Crystal  lab value  Method  K0 [GPa]
B4 zinc(II) oxide  bulk modulus 142.4 GPa (wurtzite)  GGA-PBEsol  147